* Cu2NiMn3O8 (R-3m, No. 166), (10-11)-oriented surface, outermost layer half a layer of Mn, subsurface Cu: DFT (r2SCAN) WF 3.92 eV
* ZrTiInN (P-3m1, No. 164), (0001)-oriented surface, outermost layer In, subsurface Zr: DFT (r2SCAN) WF 3.98 eV